Calculated properties

1. PbSiO3 (Pm-3m, cubic), -4.5% biaxial strain in the (001) plane, other dimensions held: r2SCAN total (electronic + ionic) dielectric constant 52.0